First-principles data

Calculations on an O atom (neighbours Zn at 1.96 Å (which has 4 O), Zn at 2.04 Å (4 O), In at 2.14 Å (5 O), In at 2.31 Å (4 O); 5.13 Å from the defect) at an O vacancy holding one H (charge 0; as H on metal; the missing O was bonded to 2 In and 1 Ga; nearest metals Ga at 1.7 Å, In at 2.3 Å, In at 3.3 Å, Ga at 3.5 Å and Zn at 3.7 Å) in amorphous InGaZnO4 quenched at 270 K/ps with LAK on r²SCAN geometries (remark: not checked against measurements; a learned potential made the glass; this form is never the stable one in HSE06) yield an isotropic ¹⁷O hyperfine coupling of -84.0 MHz, a principal ¹⁷O hyperfine value (smallest in size) of -71.0 MHz, a principal ¹⁷O hyperfine value (middle in size) of -72.0 MHz and a principal ¹⁷O hyperfine value (largest in size) of -109 MHz.